Simulation summary

compound & case & method & remark & net QTAIM charge on the adsorbate [e] & work function shift upon adsorption [eV] & largest harmonic frequency of the adsorbed species [cm-1] \\
\hline
Ir(CH2CHCH2)3 on the (111) surface of iridium precovered with 3.7 NH species per nm² & simulation cell of 1.61 nm² in the surface plane & rev-vdW-DF2 & the layer rearranges into a lower form than its reference; the search may have missed a lower arrangement of the layer & -0.07 & -0.60 & 3111 \\
CH3CH2O adsorbed on Ru(0001) precovered with 3.1 Me-amd per nm² & 1.59 nm² cell, Me-amd: N,N'-dimethylacetamidinate & rev-vdW-DF2 & - & -0.54 & 0.01 & 3028 \\
CHOH adsorbed on the Rh(111) surface with 1.9 preadsorbed Cp ligands per nm² & simulation cell of 1.57 nm² in the surface plane & rev-vdW-DF2 & - & -0.17 & 0.08 & 3245 \\
HCl adsorbate on delta-Ni2Si(100) indexed with b < a < c, Ni termination, precovered with Cl at 5.7 nm⁻² & simulation cell of 1.05 nm² in the surface plane & rev-vdW-DF2 & an adsorbed state may be short-lived & 0.03 & -0.26 & 1975 \\